{"formula": "reaction Mo(CH2CHCH2)Cp(CO)2* → Mo(CH2CCH2)Cp(CO)2* + H* on Mo(321) precovered with 10.8 O per nm²", "case": "cell cross-section 1.67 nm^2", "xc": "harmonic transition-state theory on optB88-vdW//rev-vdW-DF2", "remark": "the same calculation in rev-vdW-DF2 missed its lab check on clean surfaces' barriers; an adsorbed state may be short-lived; it may split as it lands; may be too fast, as any rise to the separated fragments isn't counted", "log10 of the forward rate constant in s⁻¹ at 200 °C": -0.2, "log10 of the forward rate constant in s⁻¹ at 300 °C": 2.0, "log10 of the forward rate constant in s⁻¹ at 400 °C": 3.6}
{"formula": "reaction CH3OH* → CH3* + OH* on Ru(0001) precovered with 1.3 PhEt per nm²", "case": "1.59 nm² cell, PhEt: ethylbenzene", "xc": "harmonic transition-state theory on rev-vdW-DF2", "remark": "this method missed its lab check on clean surfaces' barriers; only an estimate, as no saddle converged", "log10 of the forward rate constant in s⁻¹ at 200 °C": 1.3, "log10 of the forward rate constant in s⁻¹ at 300 °C": 3.2, "log10 of the forward rate constant in s⁻¹ at 400 °C": 4.4, "log10(k_rev/s⁻¹) at 300 °C, per site at unit coverages": -4.6, "log10 of the reactive uptake coefficient at 300 °C, excluding site blocking by the layer": -7.9}
{"formula": "adsorbed SiH3Cl → adsorbed SiH3 + adsorbed Cl on Ni/Si-terminated NiSi(111) bearing 1.9 acac ligands per nm²", "case": "1.54 nm² cell, acac: acetylacetonate", "xc": "harmonic transition-state theory on optB88-vdW//rev-vdW-DF2", "remark": "the same calculation in rev-vdW-DF2 missed its lab check on clean surfaces' barriers; getting through the layer probably has a higher barrier", "log10 of the forward rate constant in s⁻¹ at 200 °C": 8.1, "log10 of the forward rate constant in s⁻¹ at 300 °C": 8.6, "log10 of the forward rate constant in s⁻¹ at 400 °C": 9.0, "log10(k_rev/s⁻¹) at 300 °C, per site at unit coverages": -0.2, "log10 of the reactive uptake coefficient at 300 °C, excluding site blocking by the layer": -2.3}
{"formula": "reaction Rh(C2H4)2(acac)* → Rh(C2H4)(acac)* + C2H4* on Rh(211) precovered with 4.5 Si per nm²", "case": "1.78 nm² cell, acac: acetylacetonate", "xc": "harmonic transition-state theory on r2SCAN+rVV10//rev-vdW-DF2", "remark": "the same calculation in rev-vdW-DF2 missed its lab check on clean surfaces' barriers; the slab's lower magnetic state isn't used; may be too fast, as any rise to the separated fragments isn't counted", "log10 of the forward rate constant in s⁻¹ at 200 °C": 5.0, "log10 of the forward rate constant in s⁻¹ at 300 °C": 6.5, "log10 of the forward rate constant in s⁻¹ at 400 °C": 7.5, "log10 of the reactive sticking probability at 300 °C": 0.0}
{"formula": "SiI2(CH3)2* → SiI2CH3* + CH3* on Cu(111)", "xc": "harmonic transition-state theory on r2SCAN+rVV10//rev-vdW-DF2", "remark": "the same calculation in rev-vdW-DF2 missed its lab check on barriers; the path may rise further; only an estimate, as no saddle converged; further bonds break past the saddle", "log10 of the forward rate constant in s⁻¹ at 200 °C": 4.0, "log10 of the forward rate constant in s⁻¹ at 300 °C": 5.7, "log10 of the forward rate constant in s⁻¹ at 400 °C": 7.0, "log10 of the reactive sticking probability at 300 °C": -2.8}
{"formula": "CH3CH2CH2CH2* dissociation to CH3CH2CHCH2* + H* at the (100) surface of iridium", "xc": "harmonic transition-state theory on rev-vdW-DF2", "remark": "this method missed its lab check on barriers", "log10 of the forward rate constant in s⁻¹ at 200 °C": 11.0, "log10 of the forward rate constant in s⁻¹ at 300 °C": 11.4, "log10 of the forward rate constant in s⁻¹ at 400 °C": 11.6, "log10(k_rev/s⁻¹) at 300 °C, per site at unit coverages": 5.4}
{"formula": "Al–Cl bond cleavage (Al(N(CH3)2)3Cl* → Al(N(CH3)2)3* + Cl*) on the Al/Ru termination of RuAl(110)", "xc": "harmonic transition-state theory on RPBE//rev-vdW-DF2", "log10 of the forward rate constant in s⁻¹ at 200 °C": 12.4, "log10 of the forward rate constant in s⁻¹ at 300 °C": 12.6, "log10 of the forward rate constant in s⁻¹ at 400 °C": 12.7, "log10(k_rev/s⁻¹) at 300 °C, per site at unit coverages": 8.0}
{"formula": "N(CH3)2* → CH3NCH2* + H* over the clean Al-terminated D023-ZrAl3(110) surface", "xc": "harmonic transition-state theory on rev-vdW-DF2", "remark": "this method missed its lab check on barriers", "log10 of the forward rate constant in s⁻¹ at 200 °C": -1.7, "log10 of the forward rate constant in s⁻¹ at 300 °C": 1.0, "log10 of the forward rate constant in s⁻¹ at 400 °C": 2.8, "log10(k_rev/s⁻¹) at 300 °C, per site at unit coverages": 8.5}
{"formula": "reaction SiH3Cl* → SiH3* + Cl* on Si-terminated IrSi(011) (axes b < a < c) precovered with 8.9 Cl per nm²", "case": "cell cross-section 1.57 nm^2", "xc": "harmonic transition-state theory on RPBE//rev-vdW-DF2", "remark": "the layer rearranges into a higher form than its reference, and a lower one may exist; the reactant is unbound in this method, so this means little", "log10 of the forward rate constant in s⁻¹ at 200 °C": -17.2, "log10 of the forward rate constant in s⁻¹ at 300 °C": -12.2, "log10 of the forward rate constant in s⁻¹ at 400 °C": -8.6}
{"formula": "reaction Ni(CH3CH(CH2)CH3)Cl* + H* → NiCl* + CH3CH(CH3)CH3* on Al-terminated NiAl(100)", "xc": "harmonic transition-state theory on optB88-vdW//rev-vdW-DF2", "remark": "the same calculation in rev-vdW-DF2 missed its lab check on barriers", "log10 of the forward rate constant in s⁻¹ at 200 °C, per site at unit coverages": 1.3, "log10 of the forward rate constant in s⁻¹ at 300 °C, per site at unit coverages": 3.5, "log10 of the forward rate constant in s⁻¹ at 400 °C, per site at unit coverages": 4.9, "log10(k_rev/s⁻¹) at 300 °C, per site at unit coverages": 6.4}
{"formula": "the reaction WOCl4* + Si* → WOCl3* + SiCl* on Si-terminated tetragonal WSi2(112) precovered with 12.1 O per nm²", "case": "1.24 nm² cell", "xc": "harmonic transition-state theory on rev-vdW-DF2", "remark": "this method missed its lab check on clean surfaces' barriers; the surface itself rearranges; it may split as it lands; the layer rearranges into a higher form than its reference, and a lower one may exist; the barrier may be far too high, as the path may not begin at the reactant's lowest pose; may include a further rebuilding of the surface; a lower path may have been missed", "log10 of the forward rate constant in s⁻¹ at 200 °C, per site at unit coverages": -40.5, "log10 of the forward rate constant in s⁻¹ at 300 °C, per site at unit coverages": -31.2, "log10 of the forward rate constant in s⁻¹ at 400 °C, per site at unit coverages": -24.7}
{"formula": "the reaction CO* → C* + O* on Al-terminated Ni2Al3(10-11)", "xc": "harmonic transition-state theory on rev-vdW-DF2", "remark": "this method missed its lab check on barriers", "log10 of the forward rate constant in s⁻¹ at 200 °C": 7.4, "log10 of the forward rate constant in s⁻¹ at 300 °C": 8.4, "log10 of the forward rate constant in s⁻¹ at 400 °C": 9.1, "log10(k_rev/s⁻¹) at 300 °C, per site at unit coverages": -12.9, "log10 of the reactive sticking probability at 300 °C": 0.0}
{"formula": "reaction TaH(NH3)Cp2* → TaH(NH2)Cp2* + H* on N-terminated ε-TaN(10-11)", "xc": "harmonic transition-state theory on optB88-vdW//rev-vdW-DF2", "remark": "the same calculation in rev-vdW-DF2 missed its lab check on barriers; an adsorbate's ring lies on the surface, and has nearly left its metal", "log10 of the forward rate constant in s⁻¹ at 200 °C": 7.8, "log10 of the forward rate constant in s⁻¹ at 300 °C": 8.6, "log10 of the forward rate constant in s⁻¹ at 400 °C": 9.2, "log10(k_rev/s⁻¹) at 300 °C, per site at unit coverages": -5.4}
{"formula": "reaction Si2H6* → 2 SiH3* on Ni-terminated δ-Ni2Si(100) (axes b < a < c) precovered with 2.9 CH2CHCH2 per nm²", "case": "cell cross-section 1.05 nm^2", "xc": "harmonic transition-state theory on rev-vdW-DF2", "remark": "this method missed its lab check on clean surfaces' barriers; the layer rearranges into a higher form than its reference, and a lower one may exist; it may split as it lands; only an estimate, as no saddle converged", "log10 of the forward rate constant in s⁻¹ at 200 °C": 5.7, "log10 of the forward rate constant in s⁻¹ at 300 °C": 7.0, "log10 of the forward rate constant in s⁻¹ at 400 °C": 8.0}
{"formula": "elementary step H2* → 2 H* on the Al-terminated (110) surface of Al3Ta bearing 15.8 preadsorbed Ta per nm²", "case": "cell cross-section 1.4 nm^2", "xc": "harmonic transition-state theory on rev-vdW-DF2", "remark": "this method missed its lab check on clean surfaces' barriers; an adsorbed state may be short-lived; it may split as it lands", "log10 of the forward rate constant in s⁻¹ at 200 °C": 12.8, "log10 of the forward rate constant in s⁻¹ at 300 °C": 12.7, "log10 of the forward rate constant in s⁻¹ at 400 °C": 12.7}
{"formula": "reaction (Cp)* → CHCHCHCHCH* on Si-terminated Mo5Si3(110)", "xc": "harmonic transition-state theory on optB88-vdW//rev-vdW-DF2", "remark": "the same calculation in rev-vdW-DF2 missed its lab check on barriers", "log10 of the forward rate constant in s⁻¹ at 200 °C": 6.4, "log10 of the forward rate constant in s⁻¹ at 300 °C": 7.5, "log10 of the forward rate constant in s⁻¹ at 400 °C": 8.4, "log10(k_rev/s⁻¹) at 300 °C": 4.6}